Calculated properties

Sr2PH (P4/mmm, no. 123), lattice parameters set to Sr2AsH values; PET-MAD-S 1.6 (machine-learned potential); elastic stiffness constant C44 14.24 GPa; ν (Hill average) 0.206; longitudinal wave velocity of the polycrystalline aggregate 4.530 km/s; shear sound speed (polycrystalline) 2.757 km/s; Debye temperature ΘD from the average sound velocity 305.1 K